Computed values

[rev-vdW-DF2] ScGe2SbTe5 (space group P3m1), +0.5% uniaxial strain along [11-20]: average electron effective mass = 0.21 mₑ
[PBEsol] CsMgF3 (space group Pm-3m, cubic), +1.5% uniaxial strain along [111]: average electron effective mass = 0.43 mₑ
[PBEsol] MgCaO2 (space group R-3m, rhombohedral) (remark: doubtful): average electron effective mass = 0.69 mₑ
[PBEsol] ScIn2AlO6 (space group R3, rhombohedral): average electron effective mass = 0.33 mₑ
[PBE] MgZn2O3 (space group Cmc2_1, orthorhombic), -1% biaxial strain in the (010) plane: average electron effective mass = 0.23 mₑ
[PBE] HfZr3O8 (space group I-42m, tetragonal), +1.5% uniaxial strain along [001], other dimensions held: average electron effective mass = 0.87 mₑ
[PBE+D4] InGa3Se4 (space group P3m1): average electron effective mass = 0.09 mₑ
[PBEsol] Mg2CdZnS4 (space group Pm, monoclinic), +0.75% biaxial strain in the (010) plane: average electron effective mass = 0.19 mₑ
[PBEsol] LiScCo4Se8 (space group F-43m, cubic): average electron effective mass = 0.47 mₑ
[GLLB-SC] Ga3AlN4 (space group Pm, monoclinic), at 20 GPa: average electron effective mass = 0.27 mₑ
[PBEsol] sidorenkite (Na3MnCPO7), +2% uniaxial strain along [001]: average electron effective mass = 0.53 mₑ
[PBE] SrPbZr2O6 (space group I-42m) (remark: doubtful): average electron effective mass = 0.50 mₑ
[PBEsol+SOC] Ga4PAs3 (space group Amm2), -3% biaxial strain in the (001) plane: average electron effective mass = 0.07 mₑ; vs measured: GaP0.25As0.75 (alloy, F-43m): electron mass 0.15 m_e (5.7e+18 carriers per cm³, 300 K, n-type, reflectivity and Faraday rotation)
[PBE] RbKBrI (space group P4/mmm, tetragonal): average electron effective mass = 0.37 mₑ
[PBEsol] BaSrTi2O6 (space group P4/mmm, tetragonal): average electron effective mass = 0.56 mₑ
[PBE] GaTe, sheet, on the lattice of GaSe: average electron effective mass = 0.28 mₑ
[r2SCAN] Sb2S3, two-dimensional crystal, -2% uniaxial strain in its plane, at right angles to a shortest lattice vector: average electron effective mass = 0.20 mₑ
[LDA] Pb2AlNbO6 (space group P4/mmm, tetragonal), +1.5% biaxial strain in the (001) plane, other dimensions held (remark: doubtful): average electron effective mass = 0.41 mₑ
[PBE] LiMnO2 (space group P-1, triclinic), -4.5% biaxial strain in the (001) plane: average electron effective mass = 1.89 mₑ
[r2SCAN] Ga4TeSe2S (space group R3m, rhombohedral) (remark: doubtful): average electron effective mass = 0.14 mₑ
[r2SCAN] Mg2HfSiO6 (space group R3, rhombohedral): average electron effective mass = 0.63 mₑ
[PBE+D3(BJ)] InGa5PAs5 (space group Cm, monoclinic): average electron effective mass = 0.03 mₑ
[LDA] Ge4SSe2Te (space group Pm), +1.5% uniaxial strain along [001]: average electron effective mass = 0.23 mₑ
[GLLB-SC] cubic Cs3Sb (space group Fm-3m, cubic), -1.2% uniaxial strain along [110]: average electron effective mass = 0.44 mₑ